- bixbyite indium oxide, Ga$_\text{In}$ center: PBE0 (+/0) thermodynamic transition level above the valence band edge 0.62 eV
- CaY$_{2}$S$_{4}$ in Pnma, orthorhombic, Li$_\text{Ca}$ center: HSE06 hybrid DFT (+/-) thermodynamic transition level above the valence band edge 0.37 eV, (+/-) thermodynamic transition level below the conduction band edge 2.09 eV
- BaAg2S2 in P-3m1, Ag vacancy: HSE06 hybrid DFT acceptor ionization energy (0/-) 0.04 eV, (0/-) thermodynamic transition level below the conduction band edge 1.92 eV
- Ba$_{5}$Sb$_{4}$ in Cmce, orthorhombic, H$_\text{i}$ center: r²SCAN+rVV10 with HSE06 band edges (+/0) thermodynamic transition level above the valence band edge 0.35 eV, donor ionization energy (+/0) 0.37 eV, acceptor ionization energy (0/-) 0.61 eV, (0/-) thermodynamic transition level below the conduction band edge 0.12 eV
- m-hafnium oxide, V$_\text{O}$–N$_\text{O}$ center: r2SCAN meta-GGA (4+/3+) thermodynamic transition level above the valence band edge 0.51 eV, (3+/+) thermodynamic transition level above the valence band edge 0.48 eV, (+/0) thermodynamic transition level above the valence band edge 3.26 eV, acceptor ionization energy (0/-) 3.68 eV, (-/2-) thermodynamic transition level above the valence band edge 4.74 eV
- alpha-P3N5 in C2/c, O on N's site, site 8f at 0.13 0.36 0.19: HSE06 hybrid DFT (+/-) thermodynamic transition level above the valence band edge 3.17 eV, (+/-) thermodynamic transition level below the conduction band edge 1.89 eV
- C in Fd-3m, Sn on C's site next to interstitial C: r2SCAN meta-GGA (remark: Sn_C–C_i(0) may not be converged; Sn_C–C_i(-1) may not be converged) acceptor ionization energy (0/-) 2.60 eV
- delta-gallium selenide, As$_\text{Se}$ center, Wyck. 2b, frac. coords. 1/3 2/3 0.61: r²SCAN+rVV10 with HSE06 band edges acceptor ionization energy (0/-) 0.08 eV, (0/-) thermodynamic transition level below the conduction band edge 1.78 eV